When a complex of substitutional Pt and substitutional Se (PtSi–SeSi) in Si (net spin 0 μB at charge +2 and 1 μB at charge +1) is calculated with HSE06 (remark: such energies were too low in their lab check), the E_em^vert (e⁻ capture, initial q = +2) is 0.72 eV, the vertical optical transition energy for electron ionization at q = +1 is 0.98 eV, the vertical transition energy for radiative hole capture, initial charge state +1 is 0.16 eV and the vertical valence-band-to-defect transition energy, initial charge +2 is 0.42 eV. When interstitial Ni in monoclinic HfO2 (P21/c) (net spin 1 μB at charge +3 and 0 μB at charge +2) is calculated with HISS (remark: such values missed their lab check), the E_em^vert (e⁻ capture, initial q = +3) is 4.81 eV. We ran HSE06 on a complex of Sc on the Si site and Sc on the Si site (ScSi–ScSi) in 4H-SiC (on the quasi-cubic site of Si and the quasi-cubic site of Si, net spin 0 μB at charge 0 and 1 μB at charge -1, in a metastable form at charge -1) (remark: the spin is unsure; may be a broken-symmetry spin state; such energies were too low in their lab check) and found that its E_em^vert (e⁻ capture, initial q = 0) is 2.19 eV, its vertical optical transition energy for electron ionization at q = -1 is 2.97 eV, its vertical transition energy for radiative hole capture, initial charge state -1 is 0.17 eV and its vertical valence-band-to-defect transition energy, initial charge 0 is 0.95 eV.